r2SCAN predicts that Zn5NbZr4 (110) (space group P4/mmm, #123) (9.5 Å film) has a density of states within about 0.2 eV of the Fermi level of 0.758 states/eV per atom.
PET-OMat-S (machine-learned potential) predicts that V_Au[0] in AuBa2 (space group I4/mcm, #140) (24-atom cell, Ba-rich) has a formation energy of 0.12 eV.
MACE-MPA-0 (machine-learned potential) predicts that the (010) surface of Fe6PdNi5 (space group Cmmm) (5.3 Å film) has a surface energy of 2.36 J/m².
HSE06 predicts that Cd8Sr4CaBa3 (space group R3m, #160) has a formation energy of -0.23 eV per atom.
HSE06 predicts that Mg3Hg2STe2Se2 (space group Pm, #6) (remark: doubtful: it includes the strain energy of another functional's geometry) has an energy of mixing from Hg2Mg3SSe4 and Hg2Mg3STe4 in the R3m structure of 10.83 meV/atom.
r2SCAN+SOC predicts that Sn_Pt in A15 PtV3 (1 in 8) has a density of states within about 0.4 eV of the Fermi level of 1.060 states/eV per atom.
MS1 gives Se_P (site 1 of 2) in Sc4P3Te (space group P6_3/mmc, #194) (1 in 18) (remark: doubtful: it includes the strain energy of another functional's geometry) a substitution energy of -0.46 eV.
vdW-DF-cx predicts that the (100) surface of AgAl3 (space group Pmmn) (7.3 Å film) (remark: doubtful) has a density of states within about 0.2 eV of the Fermi level of 0.252 states/eV per atom.
r2SCAN predicts that scandium niobate (ScNbO4) (space group Cmmm, #65) has a hole mass (harmonic mean over directions) of 2.048 m_e.
r2SCAN predicts that InHf4MgN2 (11-20) (space group P-6m2, #187) (8.0 Å film) has a density of states within about 0.2 eV of the Fermi level of 0.565 states/eV per atom.
r2SCAN gives v_Pd[0] (site 2 of 5) in Pd14CrV (space group P4/mmm, #123) (32-atom cell) a mean outward shift of the defect site's first shell of neighbours of -0.031 Å and a largest shift of a host atom of 0.035 Å.
HSE06 predicts that La_W in wolframite-type zinc tungstate (1 in 4) (remark: doubtful: the k-mesh, or the interpolation on it, may be too coarse) has a computed gap between filled and empty levels of 0.268 eV.
MACE-MPA-0 (machine-learned potential) gives Y8O5N (space group C222, #21) a formation energy of -2.35 eV per atom.
PBEsol+U predicts that a (001) slab of sodium copper trifluoride (NaCuF3) (space group Pnma, #62) (8.1 Å film) (remark: doubtful: the run may have ended in a false, metastable or unconverged electronic or spin state) has a net magnetic moment of 0.00 μB per atom.
PBEsol gives Pt substituting for Pd (4-fold site) in Ca2MgPd3As4 (space group P-4m2) (1 in 12) a density of states within about 0.4 eV of the Fermi level of 0.362 states/eV per atom.
BEEF-vdW gives SrCaRhAgN (space group Pmmm) a volume of 21.6 Å³ per atom.
PBEsol gives V_As[0] (9-fold site) in ZrHfGe2As2 (space group P4mm, #99) (24-atom cell, from the pure elements) a formation energy of 2.63 eV.
LDA gives a neutral Cu-on-P antisite in NpCuPO (space group P4/nmm) (32-atom cell) a density of states within about 0.4 eV of the Fermi level of 1.290 states/eV per atom, a spin polarisation near the Fermi level of 88.28 %, a net spin moment of the cell of 25.75 μB and a largest spin moment on one atom of 2.695 μB.
vdW-DF-cx gives In4GaTe5 (space group Immm) (remark: doubtful) a density of states within about 0.2 eV of the Fermi level of 0.467 states/eV per atom.
r2SCAN predicts that S substituting for Se (next to 2 Ca and 4 La) in CaLa3Se4 (space group Cmmm) (1 in 16) has a density of states within about 0.4 eV of the Fermi level of 0.505 states/eV per atom.
PBEsol predicts that Pd5Au2Cu (space group I4/mmm) has a bulk modulus of 192 GPa.
LDA predicts that pyrite-type iron ditelluride (001) (space group Pa-3, #205) (12.4 Å film) has a surface energy of 1.07 J/m².
HSE06 predicts that Sc2SbTe (11-20) (space group R3m, #160) (8.1 Å film) has a computed band gap of 0.00 eV.
r2SCAN predicts that Cr2W (10-10) (space group P6_3/mmc, #194) (12.4 Å film) has a work function of 4.47 eV.